First-principles data

| compound | space group | functional | remark | result |
|---|---|---|---|---|
| ErHg | Pm-3m | DFT (PBE) | 4f moments left out | magnetic moment 0.00 μB per atom |
| CsNi2Te2 | I4/mmm | DFT (PBE) | - | density 6.14 g/cm³; cohesive energy 3.40 eV/atom; states at Fermi level 1.25 per eV per atom |